Calculated properties

Within r²SCAN, U2Pd2Sn (P4/mbm) is found to have a net moment of 1.03 μB per atom.